First-principles data

- trigonal Ge3N4 in P31c, sulfur at the nitrogen position (site 3 of 4), site fraction 1/16: PBE+D3 net spin moment of the cell 0.958 μB, largest spin moment on one atom 0.245 μB
- monoclinic Si4N4SeO in Cm, neutral nitrogen-site vacancy (site 2 of 2), 30 atoms per supercell: GGA-PBEsol net spin moment of the cell 0.999 μB, largest spin moment on one atom 0.150 μB
- Li2PdO2 in Immm, N substituting for O, 6.25% N: GGA-PBEsol net spin moment of the cell 1 μB, largest spin moment on one atom 0.466 μB
- α-quartz GeO2 in P3221, Al substituting for Ge, 11.1% Al: optB88-vdW net spin moment of the cell 1 μB, largest spin moment on one atom 0.197 μB
- thortveitite-type Lu2Si2O7, neutral silicon-site vacancy, 33 atoms per supercell: GGA-PBE net spin moment of the cell 2 μB, largest spin moment on one atom 0.658 μB
- orthorhombic TaCl2I2 in Immm, neutral copper interstitial, 30 atoms per supercell: r2SCAN+D3(BJ) net spin moment of the cell 0.998 μB, largest spin moment on one atom 0.253 μB
- rhombohedral Zr3Si3N8 in R3, neutral nitrogen-site vacancy (next to 3 Si), 28 atoms per supercell: LDA (remark: doubtful: the moment doesn't fit the electron count, so bands are partly filled on this k-mesh) net spin moment of the cell 0.555 μB, largest spin moment on one atom 0.086 μB
- 2H-SiC in P6_3mc, phosphorus at the carbon position, site fraction 1/24: PBE0 (remark: doubtful) net spin moment of the cell 0.249 μB, largest spin moment on one atom 0.003 μB
- Ga5Al3Se8 in P3m1, Si substituting for Al (site 2 of 3), 1 in 12: PBE+D3(BJ) (remark: doubtful) net spin moment of the cell 0.308 μB, largest spin moment on one atom 0.039 μB
- tetragonal LaVO4 in I4_1/amd, nitrogen at the oxygen position, with 4.17% nitrogen: LDA net spin moment of the cell 1 μB, largest spin moment on one atom 0.844 μB
- SiS2-type BeCl2, selenium at the chlorine position, with 12.5% selenium: PBE+D3(BJ) net spin moment of the cell 1 μB, largest spin moment on one atom 0.513 μB
- trigonal aluminum gallium nitride Al2GaN3 in P3m1, magnesium at the aluminum position (site 1 of 4), site fraction 1/16: r²SCAN (remark: doubtful: the moment doesn't fit the electron count, so bands are partly filled on this k-mesh) net spin moment of the cell 0.727 μB, largest spin moment on one atom 0.133 μB